DFT results

Q: What does ωB97X-D3(BJ) give for the product complex of the gas-phase protolysis Ti(N(CH3)2)4 + (CH3)3CNH2 → Ti((CH3)3CNH)(N(CH3)2)3 + HN(CH3)2 (singlet)?
A: The Ti-N distance (bond that the reaction breaks) is 2.51 Å, the Ti-N Mayer bond order (bond that the reaction breaks) is 0.23, the H-N distance (bond that the reaction breaks) is 3.03 Å, the H-N Mayer bond order (bond that the reaction breaks) is 0.00, the Ti-N distance (bond that the reaction forms) is 1.92 Å and the Ti-N Mayer bond order (bond that the reaction forms) is 0.98.

Q: What does B3LYP-D4/C-PCM give for the second intermediate in the aqueous cleavage of the Ti-N bond of Ti(OH)3-NHTi(OH)3 (a cluster model of the oxidised surface of a nitride of Ti) by H2PO4⁻ (3 further explicit waters, etchant at 1 mol/L, a path on which the metal first binds the new group; at this point: with the bond whole and a new group other than water on the metal)?
A: The Ti-N distance (bond to the leaving group) is 2.089 Å.

Task: estimate the B3LYP-D4/C-PCM result for the fourth intermediate in the aqueous cleavage of the Ti-N bond of Ti(OOH)(OH)2-NHTi(OH)3 (a cluster model of titanium nitride in peroxide) by HO2⁻ (keeping its O-O bond) (3 further explicit waters, etchant at 1 mol/L, a path on which the metal first binds the new group; at this point: with the bond whole and a new group other than water on the metal).
Answer: Ti-N distance (bond to the leaving group) 2.069 Å

Task: estimate the ωB97X-D3(BJ) result for the gas-phase reaction Ti(NH2)2F2 + NH3 → Ti(NH2)3F + HF.
Answer: Ti-N distance (new bond in the first product) 1.88 Å, Ti-N Mayer bond order (new bond in the first product) 1.13, Hirshfeld charge on the Ti in the first product 0.63 e, H-F distance (new bond in the second product) 0.93 Å and H-F Mayer bond order (new bond in the second product) 0.97